DFT results

Compound, Symmetry, Functional, Shear modulus G [GPa], Elastic modulus [GPa]
Ga1 Ge2 Na6, "R-3m, rhombohedral", r2SCAN+rVV10, 10, 26